DFT results

compound, symmetry, case, functional, remark, result, measured
Sr2Ba3Si2N6, "C2/c, no. 15", conduction electrons, HSE06 + spin-orbit coupling, -, thermoelectric power (TEP) at room temperature with doping of 1e+21 per cubic centimetre -21 μV/K, -
Co2Sr3O4Cl2, "I4/mmm, no. 139", -, r²SCAN+U, -, average second-order on-site IFC of Sr atoms 108 N/m; average second-order on-site IFC of Co atoms 179 N/m; average second-order on-site IFC of O atoms 134 N/m; average second-order on-site IFC of Cl atoms 53 N/m, -
InCu4Mn, "P6_3mc, no. 186", -, r²SCAN + spin-orbit coupling, -, orbital magnetic moment of manganese with spins along c 0.009 μ_B; m_orb(Mn) for M ∥ a 0.009 μ_B, -
laitakarite (Bi4Se3), -, hole-type charge carriers, HSE06 + spin-orbit coupling, -, maximum PF/τ at room temperature 5.2 ×10¹⁰ W/(m K² s), -
AuAlTe, C2/m, -, r²SCAN+rVV10, -, main component Vzz of the EFG tensor at Au 42.3 ×10²¹ V/m²; EFG asymmetry parameter η at the Au site 0.10; abs(CQ) for Au 559 MHz; maximum gold nuclear quadrupole resonance (NQR) frequency 280 MHz, -
Ba2GeP2, P21/c, -, r²SCAN + spin-orbit coupling, "The undoped crystal's own electrons and holes change the coefficient by 10 μV/K or more up to 10¹⁸ per cm³ at 600 K and up to 10¹⁹ at 900 K, and the second set's often at heavier doping and lower temperature too. Those values, of which some even have their sign reversed, hang on the gap, and on giving electrons and holes the same relaxation time. r2SCAN usually makes a gap too narrow. HSE06 gives these bands a gap of 0.94 eV", intrinsic thermopower at room temperature with a scattering rate proportional to the density of states -492 μV/K, -
BaIn(AsO4)2, C2/m, -, r²SCAN, -, Curie point 71 K; spin-wave stiffness 248 meV Å²; exchange stiffness coefficient 0.53 pJ/m, -
Ge/Si0.5Ge0.40625Sn0.09375 heterojunction on Ge(001), -, -, HSE06 + spin-orbit coupling, the electron barrier from the first layer into the second missed its lab check, ΔEc (Si0.5Ge0.40625Sn0.09375 relative to Ge) -0.140 eV, -
Pt5Ni2V, "Pbam, no. 55", -, r²SCAN + spin-orbit coupling, -, orbital magnetic moment of nickel with spins along c -0.006 μ_B; m_orb(Ni) for M ∥ b 0.000 μ_B, -
CuAgPS4, "I-4, no. 82", -, r²SCAN, -, rms displacement of S along c at 298 K 0.148 angstrom; u_rms of S perpendicular to c at 298 K 0.124 angstrom, -
Zn5AuPd, "P4/mmm, no. 123", -, r²SCAN, -, main component Vzz of the EFG tensor at Au 19.3 ×10²¹ V/m²; EFG asymmetry parameter η at the Au site 0.00, -
Ca2IrBiN, P4/mmm, 193Ir Mössbauer spectrum, r²SCAN, -, nuclear quadrupole splitting of Ir -8.81 mm/s; main component Vzz of the EFG tensor at Ir -57.1 ×10²¹ V/m²; EFG asymmetry parameter η at the Ir site 0.00, -
Ti3IrSe6, R-3, -, r²SCAN, -, main component Vzz of the EFG tensor at Ir -0.30 ×10²¹ V/m²; EFG asymmetry parameter η at the Ir site 0.00; abs(CQ) for Ir 5.99 MHz; maximum iridium nuclear quadrupole resonance (NQR) frequency 3.00 MHz, -
ordered Hg0.2Cd0.8Te, "R3m, no. 160", -, r²SCAN+rVV10, -, rms displacement of Hg along c at 298 K 0.222 angstrom; u_rms of Hg perpendicular to c at 298 K 0.206 angstrom; rms displacement of Cd along c at 298 K 0.173 angstrom; u_rms of Cd perpendicular to c at 298 K 0.165 angstrom; rms displacement of Te along c at 298 K 0.155 angstrom; u_rms of Te perpendicular to c at 298 K 0.148 angstrom, -
V4GaAsN2, P-6m2, -, r²SCAN, -, Curie point 149 K, -
bcc Rb, -, -, PBE+D3, -, shear modulus of a randomly oriented polycrystal 1.06 GPa; orientation-averaged Young's modulus 2.86 GPa; Poisson's ratio (polycrystalline average) 0.349; elastic stiffness constant C11 3.6 GPa; elastic stiffness constant C12 3.0 GPa; elastic stiffness constant C13 3.0 GPa, "shear modulus 0.912 GPa (bcc (A2)), Young's modulus 2.35 GPa (bcc), Poisson's ratio 0.292 (bcc), C11 2.96 GPa (bcc), C12 2.44 GPa (bcc)"